compound  symmetry  functional  modulus of rigidity [GPa]  Young's modulus (Y) [GPa]  Poisson ratio  mass density [g/cc]  inverse volume compressibility [GPa]  universal anisotropy index A^U  experiment
TlSmS₂  R3̄m  r2SCAN+rVV10  28.4  71.7  0.26  6.48  50.7  0.65  -
Sc₆NiGe₂  P6̄2m  DFT (r2SCAN)  36.4  95.5  0.31  4.35  83.2  2.0  -
C₃H₇FeN₂O₂S  P1̄  r2SCAN+rVV10  4.3  11.5  0.33  1.89  11.0  3.2  -
Bi₂CuTiO₆  P2₁/c  DFT (r2SCAN)  51.9  136  0.31  8.45  110  0.85  -
MnPd₂Cu  P4/mmm  DFT (r2SCAN)  57.8  154  0.34  9.82  156  2.2  -
NbCo  Cmcm  DFT (r2SCAN)  74.4  198  0.33  8.78  190  2.1  -
C₇H₇NO₃  P1̄  r2SCAN+rVV10  5.4  14.3  0.31  1.50  11.8  5.9  -
Mg₇Pd  R3̄m  DFT (r2SCAN)  23.7  61.3  0.30  2.86  50.2  5.8  -
Y₂NiCu₃Al₄  P4̄m2  DFT (r2SCAN)  40.3  107  0.33  5.26  104  0.29  -
Ca3C3Cl2  Cmcm  DFT (r2SCAN)  27.0  70.7  0.31  2.55  61.5  1.9  -
Y₂GeO₅  P2₁/c  DFT (r2SCAN)  49.0  130  0.32  5.10  114  2.6  Y2GeO5 (phase not stated): density = 4.83 g/cm³
CoIn₂SnO₆  R3  r2SCAN+U  66.8  177  0.33  6.93  169  0.24  -
YScSi  I4/mmm  DFT (r2SCAN)  55.8  135  0.21  3.91  76.9  0.21  -
YTe2Se  Cmcm  r2SCAN+rVV10  26.8  68.2  0.27  6.31  44.3  2.2  -
Y₂Al₃Ge₂  C2/m  DFT (r2SCAN)  61.4  148  0.21  4.85  84.7  0.21  -
CrFe₂Ni₅  I4/mmm  DFT (r2SCAN)  98.6  253  0.28  8.50  192  0.76  -